Q: What does r2SCAN meta-GGA give for Li₃Sc₃C₂Cl₄ in No. 164?
A: The magnetic moment per atom is 0.00 Bohr magnetons per atom.

Task: estimate the r2SCAN meta-GGA result for TiVP in P-62m.
Answer: E_form -1.11 eV per atom

Q: What does DFT (PBE) give for Cs₄PtGe₄ in No. 82?
A: The E_form is -0.27 eV per atom.

Q: What does r2SCAN+rVV10 give for Lu(OH)Se·H2O in Pmm2?
A: The calculated density is 6.13 g/cm³, the energy relative to the most stable decomposition products is 36 meV atom⁻¹ and the atomization energy per atom is 4.50 eV per atom.